First-principles data

- cubic Cu (#225), Mn_Cu–F_Cu defect pair, 108-atom host supercell: PBEsol on rescaled r2SCAN geometries (remark: the same calculation in r2SCAN missed its lab check on indium's pairs in Cu and Ag) binding energy of the lowest-energy configuration found (positive = attractive) 0.240 eV
- a-InZnO (In:Zn = 2:1), In atom (bonded to 6 O; 3.49 Å from the defect) at an O vacancy with one H 3.3 Å away (charge -1; as H on metal; the missing O was bonded to 3 In and 1 Zn; the metals nearest to the vacant site are In at 1.8 Å, In at 1.9 Å, In at 2.0 Å, In at 3.4 Å and In at 3.5 Å): LAK on r2SCAN geometries (remark: such values missed their lab check, which had only other elements; a learned potential made the glass; metals trap two of the electrons, and in HSE06 such forms are almost never as stable as charge +1) ¹¹⁵In nuclear quadrupole coupling constant (C_Q) 168 MHz
- trigonal Ni2Al3 (#164), vacancy-mediated Hf diffusion, Hf_Ni + V_Ni start, lowest-energy pair with Hf on the Al site, rich limits from the elemental phases or spontaneous vacancy formation, competing phases ignored: RPBE on r2SCAN geometries (remark: the same calculation in r2SCAN missed its lab check; may not be converged with the cell's size; an upper bound; diffusion in real samples may be far faster) Ea for diffusion, equilibrium cv, Ni-rich 2.49 eV, Ea for diffusion, equilibrium cv, Al-rich 1.01 eV
- amorphous InGaZnO_x (In/Ga/Zn molar ratio 5/1/6), In atom (with a share of the trapped electrons; neighbours O at 2.18, 2.18, 2.20, 2.20 and 2.47 Å; nearest metal In at 2.89 Å; 1.91 Å from the defect) at an O vacancy (charge 0; the missing O was bonded to 2 In and 2 Zn; nearest metals In at 1.6 Å, In at 1.9 Å, Zn at 2.3 Å, Zn at 2.7 Å and Zn at 2.9 Å): r2SCAN ΔSCF (remark: not checked against measurements; a learned potential made the glass) In 3d core-level shift (CLS) from the mean In binding energy in the pristine film -0.11 eV